formula & space group & theory & remark & result & observed \\
\hline
K3Se5 & P1, No. 1 & DFT-r2SCAN & - & enthalpy of formation -0.85 eV per atom & - \\
half-Heusler yttrium platinum bismuthide & - & r²SCAN+rVV10 & - & elastic shear modulus 48 GPa; modulus of elasticity in tension 124 GPa & - \\
G-phase Fe16Ta6Si7 & - & DFT-r2SCAN & the magnetic order is undecided & total magnetic moment per atom 0.95 μB per atom & - \\
AuHf2Sb3 & P-4m2, No. 115 & DFT-r2SCAN & - & enthalpy of formation -0.47 eV per atom & - \\
Rb2HgSnS4 & C2 & crystal optics for second-harmonic generation (r²SCAN+rVV10's bands, shifted to HSE06's gap) & - & shortest wavelength generated by phase-matched frequency doubling 445 nm; optical birefringence at 1550 nm 0.201; spatial walk-off in the optimum phase-matching direction for SHG of 1550 nm light 4.2 deg & - \\
FeSbTe & P21/c, No. 14 & derived from AMSET without the carriers' screening of phonons (r²SCAN's bands fitted to HSE06's, with spin-orbit coupling), and from the phonons' Boltzmann equation (r²SCAN+rVV10) & - & peak n-type ZT at 600 K with the lattice thermal conductivity scaled from 300 K 0.371 & - \\
FeSi-type ruthenium monosilicide & P213, No. 198 & time-dependent r²SCAN & - & TDDFT principal electron energy-loss peak position 24.0 eV & - \\
SnY4N3(10-12) slab & P63/mmc, No. 194 & DFT-r2SCAN & - & work function 2.90 eV & - \\
silicon diselenide & I-42d, No. 122 & HSE06+D3 & - & enthalpy of formation -0.49 eV per atom & SiSe2 (phase not stated): formation enthalpy -177.6 kJ/mol, or -0.6136 eV/atom (single crystal, 298.15 K, fluorine combustion calorimetry) \\
In2Ag3(11-20) slab & P-3m1, No. 164 & DFT-r2SCAN & - & E_surf 0.78 J/m^2 & - \\
ScSbS3(0 0 1) slab & P21/m, No. 11 & r²SCAN+rVV10 & - & E_surf 0.14 J/m^2 & - \\
MnBa2O3 & C2/c, No. 15 & Boltzmann equation in r²SCAN+U & - & wave-like tunneling fraction of the lattice thermal conductivity at 300 K from the Boltzmann transport equation with r2SCAN+U 19.00 %; r2SCAN+U average phonon linewidth-to-frequency ratio at 300 K 3.9 % & - \\